Calculated properties

Crystal, Space group, Functional, Remark, Energy of mixing from Ba5As3 and Ba5P3 in the P63/mcm structure [meV/atom]
orthorhombic ordered Ba5As1.5P1.5, "Amm2, #38", PBEsol, doubtful: the cell and its end members may not have kept one structure, 2.456
orthorhombic As2Ba5P, "Ama2, #40", PBEsol, doubtful: the cell and its end members may not have kept one structure, 1.884